DFT results

crystal & symmetry & method & result \\
\hline
Nb2VRh & Ama2 & DFT-r2SCAN & main component V$_{zz}$ of the EFG tensor at V -0.76 ×10²¹ V/m²; vanadium electric field gradient (EFG) asymmetry parameter 0.17; magnitude of the V quadrupole coupling constant 0.961 MHz; highest ν$_{NQR}$(V) 0.205 MHz; main component V$_{zz}$ of the EFG tensor at Rh 0.72 ×10²¹ V/m²; rhodium electric field gradient (EFG) asymmetry parameter 0.55 \\
Mg2PtGa8 & P4/mmm & DFT-r2SCAN & main component V$_{zz}$ of the EFG tensor at Mg 0.37 ×10²¹ V/m²; magnesium electric field gradient (EFG) asymmetry parameter 0.00; magnitude of the Mg quadrupole coupling constant 1.77 MHz; highest ν$_{NQR}$(Mg) 0.531 MHz \\
TiCuAgS$_{3}$ & P2$_{1}$/m, monoclinic & DFT-r2SCAN & main component V$_{zz}$ of the EFG tensor at Ag 4.52 ×10²¹ V/m²; silver electric field gradient (EFG) asymmetry parameter 0.60; main component V$_{zz}$ of the EFG tensor at Cu -1.34 ×10²¹ V/m²; copper electric field gradient (EFG) asymmetry parameter 0.15; magnitude of the Cu quadrupole coupling constant 7.14 MHz; highest ν$_{NQR}$(Cu) 3.58 MHz \\
GaPtY$_{2}$ & P4/mmm, tetragonal & DFT-r2SCAN & main component V$_{zz}$ of the EFG tensor at Y 0.80 ×10²¹ V/m²; yttrium electric field gradient (EFG) asymmetry parameter 0.00; main component V$_{zz}$ of the EFG tensor at Ga 0.85 ×10²¹ V/m²; gallium electric field gradient (EFG) asymmetry parameter 0.00; magnitude of the Ga quadrupole coupling constant 3.51 MHz; highest ν$_{NQR}$(Ga) 1.75 MHz \\